Formula	Symmetry	Method	Magnetic moment per atom [Bohr magnetons per atom]
SrTi₄O₈	C2/m	r²SCAN+U	0.00
PaPuZr₂N₄	P2/m	DFT-r2SCAN	0.00
LiCe3SiS7	P63	DFT-r2SCAN	0.25
CaBiTiO₅	P2₁/c	DFT-r2SCAN	0.00
Cu₂InF₆	Pnnm	DFT-r2SCAN	0.11
Fe2CoAl	F-43m	DFT-r2SCAN	1.54
MnPd₂Ag	P4/mmm	DFT-r2SCAN	1.15
EuAg₅In	Pnma	DFT-r2SCAN	0.00